DFT results

Formula & Space group & Case & Method & Remark & Result \\
\hline
V8Tc & R-3 & - & r2SCAN & - & crystal density 6.98 g/cm^3; formation energy with respect to competing phases -3 meV/atom; cohesive energy 4.99 eV per atom; electronic DOS g(E$_F$) 1.19 per eV per atom \\
Ni2CrSe4 & C2/m & (001) surface, slab: large & r2SCAN & - & ΔE_F* (r2SCAN) -0.104 eV \\
FeTa$_2$S$_6$ & #162 & - & r²SCAN+rVV10 & - & crystal density 5.71 g/cm^3; formation energy with respect to competing phases 57 meV/atom; cohesive energy 5.39 eV per atom; electronic DOS g(E$_F$) 0.39 per eV per atom \\
Heusler Ru$_2$TiSi(100) surface & - & - & r2SCAN & - & surface energy σ 3.09 J m⁻² \\
kermesite (Sb$_2$OS$_2$) & - & - & HSE06 & - & calculated VBM–CBM gap 1.98 eV \\
CuIn2Se3Br & P1 & - & r2SCAN & - & total magnetic moment per atom 0.00 Bohr magnetons per atom \\
CdIn$_4$Sb$_4$S & #8 & - & HSE06 & - & calculated VBM–CBM gap 0.47 eV \\
La$_3$InTe$_6$ & #58 & - & HSE06 & - & calculated VBM–CBM gap 0.87 eV \\
MgZrO3 & R3c & interstitial O & the study of a defect (r²SCAN, against HSE06's band edges) & - & defect formation energy for a midgap Fermi level, minimized over the allowed atomic chemical potentials 2.34 eV; ΔE$_f$ of the interstitial (E$_F$ at mid-gap, μ of the pure element) 1.24 eV \\
Rb$_2$Ti$_4$O$_9$ & #12 & - & HSE06 & - & calculated VBM–CBM gap 4.79 eV \\
Nb$_3$Mo$_3$SnSi & #146 & - & r2SCAN & - & atomic volume 16.5 Å^3/atom \\
Zr$_2$Al(201) surface & #140 & - & r2SCAN & - & surface energy σ 1.92 J m⁻² \\
Dy$_2$CuGe$_4$O$_{12}$ & #2 & - & HSE06 & 4f levels left out & calculated VBM–CBM gap 4.29 eV \\
ordered Hf$_{0.5}$Zr$_{0.5}$O$_2$(101) surface & #115 & - & r2SCAN & - & surface energy σ 1.29 J m⁻² \\
La$_3$PtSn$_3$ & #12 & - & r2SCAN & - & incompressibility 69 GPa \\
Sr$_2$Cu$_2$CoO$_2$Se$_2$ & #139 & - & r²SCAN+rVV10 & - & E$_{form}$ -1.55 eV per atom \\